{"compound": "orthorhombic MnNiP", "space_group": "Pnma", "method": "r2SCAN", "energy width of the hyperbolic regime [eV]": 0.00, "chroma √(a*² + b*²)": 4, "CIELAB lightness": 75, "a* (+ red, − green)": -2, "colour coordinate b*": 3, "smallest principal plasma frequency ħω_p [eV]": 2.35}
{"compound": "epsilon-Cu15Si4", "method": "r2SCAN", "energy width of the hyperbolic regime [eV]": 0.00, "chroma √(a*² + b*²)": 1, "CIELAB lightness": 78.8, "a* (+ red, − green)": 1, "colour coordinate b*": 0.0, "smallest principal plasma frequency ħω_p [eV]": 4.22}
{"compound": "Sc4Sb3Se", "space_group": "Cmmm", "method": "r2SCAN", "energy width of the hyperbolic regime [eV]": 0.00, "chroma √(a*² + b*²)": 1, "CIELAB lightness": 69, "a* (+ red, − green)": 0.00, "colour coordinate b*": 0.0, "smallest principal plasma frequency ħω_p [eV]": 3.42}
{"compound": "trigonal Zr2CoCuSn2", "space_group": "P3m1", "method": "r2SCAN", "energy width of the hyperbolic regime [eV]": 0.00, "chroma √(a*² + b*²)": 2, "CIELAB lightness": 75.6, "a* (+ red, − green)": 0.00, "colour coordinate b*": 2, "solar absorption efficiency of a flat surface [%]": 49}
{"compound": "trigonal Pt5Ag7", "space_group": "P-3m1", "method": "r2SCAN", "energy width of the hyperbolic regime [eV]": 0.00, "chroma √(a*² + b*²)": 8, "CIELAB lightness": 83, "a* (+ red, − green)": 0.00, "colour coordinate b*": 8, "smallest principal plasma frequency ħω_p [eV]": 4.22}
{"compound": "β-MoB", "space_group": "Cmcm", "method": "r2SCAN", "energy width of the hyperbolic regime [eV]": 0.00, "chroma √(a*² + b*²)": 5, "CIELAB lightness": 80, "a* (+ red, − green)": 1, "colour coordinate b*": 4, "smallest principal plasma frequency ħω_p [eV]": 6.12}
{"compound": "monoclinic K3Cu8Te2S4", "space_group": "C2/m", "method": "r2SCAN+rVV10", "energy width of the hyperbolic regime [eV]": 0.64, "chroma √(a*² + b*²)": 4, "CIELAB lightness": 57, "a* (+ red, − green)": -2, "colour coordinate b*": 2.6, "smallest principal plasma frequency ħω_p [eV]": 0.21}
{"compound": "cubic Zr3Zn2O", "space_group": "P4_132", "method": "r2SCAN", "energy width of the hyperbolic regime [eV]": 0.00, "chroma √(a*² + b*²)": 6, "CIELAB lightness": 77, "a* (+ red, − green)": 3, "colour coordinate b*": 5, "smallest principal plasma frequency ħω_p [eV]": 2.36}
{"compound": "hexagonal YTaB4", "space_group": "P6/mmm", "method": "r2SCAN", "energy width of the hyperbolic regime [eV]": 0.00, "chroma √(a*² + b*²)": 3, "CIELAB lightness": 77, "a* (+ red, − green)": 1, "colour coordinate b*": 3, "smallest principal plasma frequency ħω_p [eV]": 3.69}
{"compound": "tetragonal LaOsSi3", "space_group": "I4mm", "method": "r2SCAN", "energy width of the hyperbolic regime [eV]": 0.00, "chroma √(a*² + b*²)": 5, "CIELAB lightness": 79, "a* (+ red, − green)": -1, "colour coordinate b*": 4, "smallest principal plasma frequency ħω_p [eV]": 3.64}
{"compound": "CoSnGe", "space_group": "F-43m", "method": "r2SCAN", "energy width of the hyperbolic regime [eV]": 0.00, "chroma √(a*² + b*²)": 17, "CIELAB lightness": 80.1, "a* (+ red, − green)": -10, "colour coordinate b*": 14, "smallest principal plasma frequency ħω_p [eV]": 5.23}
{"compound": "NbVInC", "space_group": "P-3m1", "method": "r2SCAN", "energy width of the hyperbolic regime [eV]": 0.00, "chroma √(a*² + b*²)": 3, "CIELAB lightness": 75, "a* (+ red, − green)": 0.00, "colour coordinate b*": -3, "smallest principal plasma frequency ħω_p [eV]": 1.20}